Simulation summary

According to HSE06, the gold scandium chloride Au₃ScCl₆ [R3̄c, no. 167] has a calculated band gap of 2.95 eV.